- β-Ga2O3 (C2/m) with 4.17% V occupancy of the Ga sublattice (N_V = 1.6×10²¹ cm⁻³), ordered neutral dopants, site CN = 6 (O neighbors), undoped-host lattice (r2SCAN), site sym. m, w/o SOC: LAK on r2SCAN geometries (remark: not checked against measurements) centre energy of the second-lowest majority-spin V d band in the conduction band relative to Ev 5.87 eV, E − EV at the bottom of the second-lowest majority-spin V d conduction-band level 5.37 eV, maximum energy of the second-lowest majority-spin V d level within the conduction band above the VBM 6.37 eV, filling of the second majority-spin V d level counted up from the lowest, in the conduction band 0.0 %, share on V of the second-lowest majority-spin V d level in the conduction band 55 %